First-principles data

compound; symmetry; system; method; work function φ [eV]
tetragonal Os2TiAl(2 1 0) surface; P4/mmm, #123; -; r²SCAN; 4.41
monoclinic TiNb2(4 0 -1) surface; P21/m, #11; -; r2SCAN+rVV10; 4.52
hexagonal Cu3Al(10-10) surface; P63/mmc, #194; -; r²SCAN; 4.81
hexagonal Ti2GeN(10-10) surface; P63/mmc, #194; -; r²SCAN; 3.57
perovskite strontium molybdate(IV); Pm-3m, #221; (2 1 1) surface plane; r²SCAN; 3.69
Li7Cu3AlGe4; P-43m; (100) surface; r2SCAN+rVV10; 3.53
tetragonal FeNiSi4(1 0 3) surface; I41/amd, #141; ISPIN = 1; r²SCAN; 4.80
rhombohedral KInHf2N4(0001) surface; R-3m, #166; -; r²SCAN; 1.67